r²SCAN+rVV10 gives Mg2Zn3S3Te2 (R3m) a hole mass (harmonic mean over directions) of 0.327 m_e. DFT-PBEsol predicts that CsKCu2Cd2S4 (Cmm2) (remark: doubtful) has a hole mass (harmonic mean over directions) of 1.285 m_e. DFT (r2SCAN) predicts that Be₂CdZn₃Se₆ (P3m1) has a hole mass (harmonic mean over directions) of 0.547 m_e. mBJ gives Li₂LuAlO₄ (I4̄2m) (remark: doubtful) a hole mass (harmonic mean over directions) of 1.748 m_e. DFT-PBEsol predicts that In4GaAl3Sb8 (P-4m2) (remark: doubtful: the gap is so narrow that the bands may be inverted) has a hole mass (harmonic mean over directions) of 0.051 m_e. DFT-PBEsol predicts that SnSi2Ge2 (Cm) (remark: doubtful: the gap is so narrow that the bands may be inverted) has a hole mass (harmonic mean over directions) of 0.097 m_e. DFT (LDA) gives InGa₃Al₂P₂As₄ (P1) a hole mass (harmonic mean over directions) of 0.169 m_e and an energy of mixing from Ga2AlPAs2 and In2AlPAs2 in the Cm structure of 8.556 meV/atom. PBEsol+D3 predicts that BAl3P3As (Pmm2) has a hole mass (harmonic mean over directions) of 0.309 m_e. DFT-PBEsol gives Zn₂HfO₄ (Fd3̄m) (remark: doubtful) a hole mass (harmonic mean over directions) of 1.662 m_e. DFT-PBEsol predicts that potassium aurate (C2/m) has a hole mass (harmonic mean over directions) of 1.554 m_e, a shear modulus (Hill average) of 18.61 GPa, a Young's modulus (Hill average) of 49.90 GPa, a Poisson's ratio (Hill average) of 0.341 and a longitudinal speed of sound in a polycrystal of 3.380 km/s. mBEEF gives Ba₂CdO₃ (P3̄m1) a hole mass (harmonic mean over directions) of 1.029 m_e. DFT (r2SCAN) predicts that Na2InBiIBr5 (P1) has a hole mass (harmonic mean over directions) of 0.823 m_e, a shear modulus (Hill average) of 5.16 GPa, a Young's modulus (Hill average) of 13.98 GPa, a Poisson's ratio (Hill average) of 0.355 and a longitudinal speed of sound in a polycrystal of 2.336 km/s.